compound & space group & system & method & result \\
\hline
NbWSSe$_3$ & P3m1 & at 2 GPa & r²SCAN+D3(BJ) & volume 19.8 Å³ per atom \\
Ga$_3$BP$_3$As & Amm2 & - & PET-OMat-S (machine-learned potential) & formation energy -0.24 eV per atom \\